First-principles data

| Formula | Symmetry | Theory | Result |
|---|---|---|---|
| Ti4Co5In | P4/mmm | r2SCAN | elastic stiffness C11 270 GPa; elastic stiffness C12 101 GPa; elastic stiffness C13 93.9 GPa; elastic stiffness C33 261 GPa; elastic stiffness C44 90.5 GPa; elastic stiffness C66 98.0 GPa |
| YCuTeS | P21/c | r2SCAN | elastic stiffness C44 45.1 GPa; elastic stiffness C55 31.4 GPa; elastic stiffness C66 36.8 GPa; elastic stiffness C15 2.3 GPa; elastic stiffness C25 0.3 GPa; elastic stiffness C35 -20.8 GPa |
| Pd2Se3 | #63 | r2SCAN+rVV10 | elastic stiffness C11 78.6 GPa; elastic stiffness C12 21.7 GPa; elastic stiffness C13 47.6 GPa; elastic stiffness C22 33.2 GPa; elastic stiffness C23 13.5 GPa; elastic stiffness C33 83.6 GPa |
| FeTeCl7 | #1 | r2SCAN+U+rVV10 | elastic stiffness C24 0.0 GPa; elastic stiffness C25 -0.7 GPa; elastic stiffness C26 -0.8 GPa; elastic stiffness C34 0.6 GPa; elastic stiffness C35 0.1 GPa; elastic stiffness C36 0.0 GPa |
| Ca2YInO | P4/mmm | r2SCAN | elastic stiffness C11 124 GPa; elastic stiffness C12 32.1 GPa; elastic stiffness C13 39.4 GPa; elastic stiffness C33 131 GPa; elastic stiffness C44 64.2 GPa; elastic stiffness C66 55.0 GPa |
| Sc2Rh3Zn2 | #12 | r2SCAN | elastic stiffness C44 37.9 GPa; elastic stiffness C55 45.2 GPa; elastic stiffness C66 48.1 GPa; elastic stiffness C15 27.9 GPa; elastic stiffness C25 15.5 GPa; elastic stiffness C35 18.5 GPa |
| Ba3Ga2Se6 | #15 | r2SCAN+rVV10 | elastic stiffness C46 -1.6 GPa |
| Ta3MoMn2 | P4/mmm | r2SCAN | elastic stiffness C11 423 GPa; elastic stiffness C12 156 GPa; elastic stiffness C13 147 GPa; elastic stiffness C33 442 GPa; elastic stiffness C44 73.9 GPa; elastic stiffness C66 82.4 GPa |
| C16H6Cu2N16 | #14 | r2SCAN+rVV10 | elastic stiffness C44 9.3 GPa; elastic stiffness C55 2.2 GPa; elastic stiffness C66 3.8 GPa; elastic stiffness C15 -2.2 GPa; elastic stiffness C25 0.8 GPa; elastic stiffness C35 3.0 GPa |
| La3IrGa | #2 | r2SCAN | elastic stiffness C44 20.6 GPa; elastic stiffness C55 11.0 GPa; elastic stiffness C66 9.0 GPa; elastic stiffness C14 2.0 GPa; elastic stiffness C15 7.5 GPa; elastic stiffness C16 7.8 GPa |
| Sr2Ag2In3 | #12 | r2SCAN | elastic stiffness C11 64.8 GPa; elastic stiffness C12 33.6 GPa; elastic stiffness C13 24.2 GPa; elastic stiffness C22 80.2 GPa; elastic stiffness C23 41.2 GPa; elastic stiffness C33 68.2 GPa |
| FeRh3 | #194 | r2SCAN | elastic stiffness C11 409 GPa; elastic stiffness C12 164 GPa; elastic stiffness C13 150 GPa; elastic stiffness C33 447 GPa; elastic stiffness C44 78.1 GPa |
| SrMg6In6 | #71 | r2SCAN | elastic stiffness C44 26.0 GPa; elastic stiffness C55 24.1 GPa; elastic stiffness C66 26.6 GPa |
| Pr2Re3Si5 | #128 | r2SCAN | elastic stiffness C11 304 GPa; elastic stiffness C12 112 GPa; elastic stiffness C13 117 GPa; elastic stiffness C33 192 GPa; elastic stiffness C44 93.4 GPa; elastic stiffness C66 116 GPa |
| FeSiP6 | #12 | r2SCAN | elastic stiffness C46 -4.0 GPa |
| Sr2NiRhGa4 | #38 | r2SCAN | elastic stiffness C11 113 GPa; elastic stiffness C12 65.8 GPa; elastic stiffness C13 34.1 GPa; elastic stiffness C22 137 GPa; elastic stiffness C23 28.7 GPa; elastic stiffness C33 84.6 GPa |
| CaCuIn6 | #123 | r2SCAN | elastic stiffness C11 70.8 GPa; elastic stiffness C12 30.3 GPa; elastic stiffness C13 45.7 GPa; elastic stiffness C33 70.3 GPa; elastic stiffness C44 17.8 GPa; elastic stiffness C66 18.2 GPa |
| Cd2Sn2Sb3As | #5 | r2SCAN+rVV10 | elastic stiffness C44 27.7 GPa; elastic stiffness C55 18.6 GPa; elastic stiffness C66 29.2 GPa; elastic stiffness C15 -7.3 GPa; elastic stiffness C25 0.5 GPa; elastic stiffness C35 7.2 GPa |
| ZrF4 | P42/m | r2SCAN | elastic stiffness C16 9.3 GPa |
| Ta4ZnSi | #97 | r2SCAN | elastic stiffness C11 360 GPa; elastic stiffness C12 152 GPa; elastic stiffness C13 134 GPa; elastic stiffness C33 376 GPa; elastic stiffness C44 168 GPa; elastic stiffness C66 144 GPa |
| BaMnF6 | R-3m | r2SCAN+U | elastic stiffness C11 101 GPa; elastic stiffness C12 42.1 GPa; elastic stiffness C13 30.2 GPa; elastic stiffness C33 130 GPa; elastic stiffness C44 18.6 GPa; elastic stiffness C14 -0.1 GPa |
| Y2PdAuAl4 | Amm2 | r2SCAN | elastic stiffness C11 156 GPa; elastic stiffness C12 93.0 GPa; elastic stiffness C13 40.9 GPa; elastic stiffness C22 192 GPa; elastic stiffness C23 66.4 GPa; elastic stiffness C33 182 GPa |
| La2CoGa | #11 | r2SCAN | elastic stiffness C46 5.3 GPa |
| SrCo(CO3)2 | #2 | r2SCAN+U | elastic stiffness C24 18.0 GPa; elastic stiffness C25 -13.6 GPa; elastic stiffness C26 1.2 GPa; elastic stiffness C34 -0.2 GPa; elastic stiffness C35 0.0 GPa; elastic stiffness C36 0.2 GPa |
| Cu2In2SeS3 | #5 | r2SCAN | elastic stiffness C11 108 GPa; elastic stiffness C12 60.1 GPa; elastic stiffness C13 45.6 GPa; elastic stiffness C22 90.7 GPa; elastic stiffness C23 59.8 GPa; elastic stiffness C33 103 GPa |
| La2Ga2Si | #63 | r2SCAN | elastic stiffness C44 48.4 GPa; elastic stiffness C55 67.7 GPa; elastic stiffness C66 45.6 GPa |
| Gd(SeO3)Cl | #62 | r2SCAN | elastic stiffness C11 34.4 GPa; elastic stiffness C12 11.2 GPa; elastic stiffness C13 36.8 GPa; elastic stiffness C22 159 GPa; elastic stiffness C23 25.7 GPa; elastic stiffness C33 109 GPa |
| NiGe(BO3)2 | R-3 | r2SCAN+U | elastic stiffness C11 447 GPa; elastic stiffness C12 137 GPa; elastic stiffness C13 96.9 GPa; elastic stiffness C33 258 GPa; elastic stiffness C44 81.9 GPa; elastic stiffness C14 20.5 GPa |
| RbMoO2(AsO4) | #70 | r2SCAN | elastic stiffness C44 20.3 GPa; elastic stiffness C55 36.9 GPa; elastic stiffness C66 19.3 GPa |
| C12H28Cs2MgN12O22 | #2 | r2SCAN+rVV10 | elastic stiffness C11 26.4 GPa; elastic stiffness C12 16.9 GPa; elastic stiffness C13 15.1 GPa; elastic stiffness C22 65.5 GPa; elastic stiffness C23 42.5 GPa; elastic stiffness C33 70.0 GPa |
| C14H11DyN2O11 | P-1 | r2SCAN+rVV10 | elastic stiffness C11 118 GPa; elastic stiffness C12 17.1 GPa; elastic stiffness C13 25.2 GPa; elastic stiffness C22 46.8 GPa; elastic stiffness C23 16.0 GPa; elastic stiffness C33 36.4 GPa |
| Sc7InS5 | Cmcm | r2SCAN | elastic stiffness C44 46.2 GPa; elastic stiffness C55 52.4 GPa; elastic stiffness C66 82.3 GPa |